First-principles data

crystal  case  functional  remark  number of severed backbonds in the slab cell
AlN(10-10), with one NH2 on each top Al and one H on each top N, after adsorbing 6.5 HF per nm²  0.93 nm² supercell  r2SCAN+rVV10  -  0.0
initially bare Si(100), with buckled dimers (p(2×2)), after adsorbing 3.4 HBr per nm²  1.18 nm² cell  r2SCAN+rVV10  -  0.0
initially bare InP(110), after adsorbing 8.2 Cl per nm²  1.47 nm² cell  r2SCAN+rVV10  a rebuilt layer, which a real surface needn't reach  3
α-quartz SiO$_{2}$(0001), geminal silanol coverage 9.7 nm⁻², after Cl replacement of 6.3 nm⁻² OH  1.44 nm² supercell  r2SCAN+rVV10  -  0.0